Formula  System  Theory  Remark  Result
a 5-layer stack of H-MoTe2 in AbA BcB CaC BcB CaC stacking  sites lettered from the bottom, anions in capitals  rev-vdW-DF2  not checked against measurements  ΔV (electrostatic potential averaged over atomic sites, layer 2 − layer 1, counted from the bottom) -47.7 mV; ΔV (electrostatic potential averaged over atomic sites, layer 3 − layer 2, counted from the bottom) -54.6 mV; ΔV (electrostatic potential averaged over atomic sites, layer 4 − layer 3, counted from the bottom) 51.1 mV; ΔV (electrostatic potential averaged over atomic sites, layer 5 − layer 4, counted from the bottom) -62.7 mV
a 6-layer stack of BN in Ab Bc Ab Bc Ca Ab stacking  sites lettered from the bottom, anions in capitals  DFT-LDA  not checked against measurements  ΔV (electrostatic potential averaged over atomic sites, layer 2 − layer 1, counted from the bottom) 157.3 mV; ΔV (electrostatic potential averaged over atomic sites, layer 3 − layer 2, counted from the bottom) -136.7 mV; ΔV (electrostatic potential averaged over atomic sites, layer 4 − layer 3, counted from the bottom) 142.6 mV; ΔV (electrostatic potential averaged over atomic sites, layer 5 − layer 4, counted from the bottom) 147.8 mV; ΔV (electrostatic potential averaged over atomic sites, layer 6 − layer 5, counted from the bottom) 131.3 mV
4-layer GaS with AbbA BccB CaaC AccA stacking  site order: bottom to top, uppercase = anion  r2SCAN+rVV10  not checked against measurements  ΔV (electrostatic potential averaged over atomic sites, layer 2 − layer 1, counted from the bottom) -4.4 mV; interlayer electron transfer from layer 1 up to layer 2 0.48 ×10¹² cm⁻²; ΔV (electrostatic potential averaged over atomic sites, layer 3 − layer 2, counted from the bottom) -10.0 mV; interlayer electron transfer from layer 2 up to layer 3 0.51 ×10¹² cm⁻²; ΔV (electrostatic potential averaged over atomic sites, layer 4 − layer 3, counted from the bottom) -5.9 mV; interlayer electron transfer from layer 3 up to layer 4 0.02 ×10¹² cm⁻²
4-layer GaSe with AbbA BccB CbbC BaaB stacking  site order: bottom to top, uppercase = anion  DFT-LDA  not checked against measurements  ΔV (electrostatic potential averaged over atomic sites, layer 2 − layer 1, counted from the bottom) -22.2 mV; ΔV (electrostatic potential averaged over atomic sites, layer 3 − layer 2, counted from the bottom) 2.1 mV; ΔV (electrostatic potential averaged over atomic sites, layer 4 − layer 3, counted from the bottom) -42.0 mV
5-layer stack of InSe in AbbA CaaC AbbA BccB CaaC stacking  site order: bottom to top, uppercase = anion  rev-vdW-DF2  not checked against measurements  ΔV (electrostatic potential averaged over atomic sites, layer 2 − layer 1, counted from the bottom) 33.4 mV; ΔV (electrostatic potential averaged over atomic sites, layer 3 − layer 2, counted from the bottom) -5.8 mV; ΔV (electrostatic potential averaged over atomic sites, layer 4 − layer 3, counted from the bottom) -9.3 mV; ΔV (electrostatic potential averaged over atomic sites, layer 5 − layer 4, counted from the bottom) -29.0 mV